Computed values

- Ta2MoO8 (#35), sheared by +2.25% between the [010] and [001] axes: SCAN (remark: doubtful: the cells may differ in a second way, such as a distortion that only some of them made, so their differences needn't come from the stated change) hole effective mass m_h* harmonically averaged over directions 2.343 m_0, strain energy -0.407 meV/atom